DFT results

r2SCAN ΔSCF on r2SCAN+rVV10 geometries predicts that a Cl atom (bonded to Si of the surface) of reacted MoOCl4 (split into Cl2MoO (on Co and Si), Cl (on Si) and Cl (on Co and Si)) on clean Si-Co-Si trilayer-terminated CoSi₂(111) (0.91 nm⁻² coverage) (remark: its lab check passed, but had no case like this; other products may be lower) has a binding energy of the Cl 2p3/2 photoemission line (zero at the Fermi level, calibrated using one measured line) of 198.32 eV.